According to DFT-r2SCAN, Au (Fm-3m) has a DOS within ~0.2 eV of EF of 0.271 states/eV per atom, a mean Fermi velocity ⟨vF⟩ of 14.23 10⁵ m/s, a Hill-averaged shear modulus GH of 19.10 GPa, a Hill Young's modulus EH of 55.06 GPa, an elastic stiffness constant C11 of 171.5 GPa and an elastic stiffness constant C12 of 148.8 GPa. When it is measured, the shear modulus is 27.8 GPa (298 K), the Young's modulus is 80 GPa (fcc, 298 K), the C11 is 189 GPa (fcc) and the C12 is 159 GPa (fcc).